| crystal | symmetry | system | functional | remark | result |
|---|---|---|---|---|---|
| ZrB<sub>2</sub> (zirconium diboride) | P6/mmm | interstitial Nb diffusion | PBEsol on r²SCAN geometries | not checked against measurements | in-plane migration barrier, (001) plane 1.27 eV; E<sub>m</sub> (3D) 1.27 eV; true interstitial energy above the ground-state configuration on a host lattice site 0.52 eV; migration barrier for purely interstitial diffusion, without occupying a host lattice site 0.75 eV |
| Ni<sub>2</sub>Si (dinickel silicide) | Pnma | interstitial Ge diffusion, short axis b, intermediate axis a, long axis c | optB86b-vdW on r²SCAN geometries | not checked against measurements | activation energy for migration in the [010] direction 1.00 eV; E<sub>m</sub> (3D) 1.19 eV; solution energy at the highest saddle point, relative to bulk Ge 5.02 eV; true interstitial energy above the ground-state configuration on a host lattice site 0.42 eV; migration barrier for purely interstitial diffusion, without occupying a host lattice site 0.58 eV |
| diffusion of the interstitial H in bulk NiAl | - | - | RPBE+D4 | the same calculation in r2SCAN missed its lab check | migration energy 0.54 eV |
| Ag (elemental silver) | Fm-3m | vacancy-assisted Sb migration, on the Ag sublattice, in a pair with one Ag vacancy | RPBE on r²SCAN geometries | not checked against measurements | E<sub>m</sub> (3D) 0.55 eV; peak energy of the highest impurity–vacancy exchange step, measured from the most strongly bound impurity–vacancy pair 0.48 eV; E<sub>b</sub>(solute–vacancy), with E<sub>b</sub> > 0 for attraction 0.16 eV |
| CaF2 | Fm-3m | S migration by the interstitial mechanism, path: the lowest for long-range travel, charge +2 | HSE06 | not checked against measurements | migration barrier 1.11 eV |
| wurtzite BeO | P63mc | S migration by the interstitial mechanism, path: the lowest for long-range travel along one line, charge +2 | HSE06 | not checked against measurements | migration barrier 0.69 eV |
| diffusion of the pair of substitutional Ru and a vacancy on Rh sites in bulk CsCl-type RhAl | - | - | r2SCAN | not checked against measurements | migration energy 4.25 eV |
| Ru2Al3 | I4/mmm | Re migration by the vacancy mechanism, on Ru's site, paired with a vacancy of Ru | optB86b-vdW on r²SCAN geometries | not checked against measurements; activation energies built on it missed their lab check | in-plane migration barrier, (001) plane 2.96 eV; upper bound on the 3D migration barrier 6.32 eV; peak energy of the highest impurity–vacancy exchange step, measured from the most strongly bound impurity–vacancy pair 3.00 eV |
| MoP (molybdenum phosphide) | P-6m2 | vacancy-assisted Pt migration, on the Mo sublattice, in a pair with one Mo vacancy | PBEsol on r²SCAN geometries | not checked against measurements; a structure wasn't relaxed in its final electronic state; a saddle isn't fully relaxed; an upper bound; activation energies built on it missed their lab check | in-plane migration barrier, (001) plane 3.91 eV; upper bound on the 3D migration barrier 5.56 eV; peak energy of the highest impurity–vacancy exchange step, measured from the most strongly bound impurity–vacancy pair 0.72 eV |
| Zr (zirconium) | P6<sub>3</sub>/mmc | interstitial Ir diffusion | RPBE on r²SCAN geometries | not checked against measurements; a lower path may be missing; activation energies built on it missed their lab check | E<sub>m</sub> (3D) 0.32 eV |
| RuTi | Pm-3m | vacancy-assisted Na migration, on the Ru sublattice, in a pair with one Ru vacancy | r2SCAN | not checked against measurements; an upper bound; activation energies built on it missed their lab check | E<sub>m</sub> (3D) 4.10 eV; peak energy of the highest impurity–vacancy exchange step, measured from the most strongly bound impurity–vacancy pair 1.61 eV |
| Ti<sub>2</sub>AlC | P6<sub>3</sub>/mmc | interstitial Rh diffusion | PBEsol on r²SCAN geometries | not checked against measurements | in-plane migration barrier, (001) plane 0.53 eV; upper bound on the 3D migration barrier 7.83 eV; solution energy at the highest saddle point, relative to bulk Rh 0.43 eV |
| diffusion of the interstitial N in bulk tetragonal WSi2 | - | - | RPBE | the same calculation in r2SCAN missed its lab check | migration energy 0.81 eV |
| NbC (niobium(IV) carbide) | Fm-3m | vacancy-assisted Y migration, on the Nb sublattice, in a pair with one Nb vacancy | PBEsol on r²SCAN geometries | not checked against measurements; the ideal crystal is unstable in this method; activation energies built on it missed their lab check | E<sub>m</sub> (3D) 5.17 eV; peak energy of the highest impurity–vacancy exchange step, measured from the most strongly bound impurity–vacancy pair 4.45 eV |
| OsAl | Pm-3m | Cu migration by the vacancy mechanism, on Al's site, paired with a vacancy of Al | r2SCAN | not checked against measurements; an upper bound; a lower path may be missing; activation energies built on it missed their lab check | E<sub>m</sub> (3D) 3.44 eV; peak energy of the highest impurity–vacancy exchange step, measured from the most strongly bound impurity–vacancy pair 1.33 eV |
| diffusion of the interstitial C along the coincidence interface of Al-terminated θ-CuAl2(001) with N-terminated WC-type TaN(0001) | - | coincidence-site match of 3:15 surface cells, θ = 15°, TaN strain 0.1%, -3.7% | r2SCAN | this method missed its lab check; an idealized interface; metastable, as the host can rebuild around the defect | migration barrier E<sub>m</sub>, [010] direction 1.44 eV; migration barrier E<sub>m</sub>, [-100] direction 1.44 eV; minimum migration barrier over directions, relative to the bulk value 0.59 eV; migration barrier in the easiest direction minus the bulk's, plus the segregation energy 0.06 eV |